According to RPBE ΔSCF on r²SCAN+rVV10 geometries, a surface Ta atom (bonded to 5 N, and to Xe of the adsorbate; 0.7 Å below the adsorbate-free surface's top heavy atom) beside reacted XeF2 (split into Xe (on Ta) and 2 × F (on Ta)) on structurally distorted (100)-oriented cubic TaN with a bare surface (surface coverage 0.65 nm⁻²) (remark: its lab check passed, but had no case like this; the thin slab distorts; the surface is metastable, as it has a lower form; the slab is probably too thin, so it may be 0.4 eV off; its calibration, in a metal, may not carry over; other products may be lower) has an EB(Ta 4f7/2) (EF = 0, calibrated to one experimental line) of 23.84 eV.